Calculated properties

A neutral missing zirconium atom (next to 3 C and 3 N) in Zr8C3N4 (space group C2/m) (30-atom cell) was studied in r2SCAN, where its near-Fermi-level density of states (DOS, window half-width ≈ 0.4 eV) equals 0.283 states/eV per atom.

An antimony dopant on a tin site (site 4 of 5) in Sn7Ge2Si7 (space group P2) (1 in 14) was studied in r2SCAN+SOC, where its near-Fermi-level density of states (DOS, window half-width ≈ 0.4 eV) equals 0.186 states/eV per atom.